formula	symmetry	case	functional	result	experiment
CuAu-type LiBi	-	at 2 GPa	GGA-PBEsol	cell length a 3.301 angstrom; c-axis lattice parameter 4.039 angstrom; mass density 8.145 g/cc; average nearest-neighbor distance 3.087 angstrom; minimum first-shell distance around Li 3.087 angstrom; maximum first-shell bond length around lithium 3.301 angstrom	LiBi (tetragonal, P4/mmm) at ambient pressure: density = 7.43 g/cm³ (X-ray); LiBi (tetragonally distorted CsCl (AuCu type), P4/mmm) at ambient pressure: a = 3.361 Å (CsCl-like cell, one formula unit)
SnO	No. 64	-	rVV10	cell length a 4.620 angstrom; b-axis lattice constant 5.314 angstrom; c-axis lattice parameter 12.23 angstrom; mass density 5.957 g/cc; average nearest-neighbor distance 2.183 angstrom	SnO (tetragonal, PbO (red) type, P4/nmm): density = 6.25 g/cm³
ScHf2Nb	No. 25	-	GGA-PBEsol	cell length a 3.079 angstrom; b-axis lattice constant 4.928 angstrom; c-axis lattice parameter 5.480 angstrom; mass density 9.882 g/cc; average nearest-neighbor distance 3.010 angstrom; minimum first-shell distance around Nb 2.976 angstrom	-
PbSnBi2	No. 160	-	DFT-LDA	cell length a 4.280 angstrom; c-axis lattice parameter 23.50 angstrom; mass density 9.943 g/cc; average nearest-neighbor distance 3.124 angstrom; minimum first-shell distance around Bi 3.108 angstrom; maximum first-shell bond length around bismuth 3.223 angstrom	-